Computed values

potassium metagallate (I4̄2d, #122) by HSE => formation enthalpy -1.91 eV per atom
CuY₈Sr₃F₃₂ (P1, #1) by r2SCAN0 => formation enthalpy -4.34 eV per atom
Sc2GaC (P63/mmc) by r²SCAN => formation enthalpy -0.62 eV per atom
TiGaSb (P4/nmm) by r²SCAN => formation enthalpy -0.34 eV per atom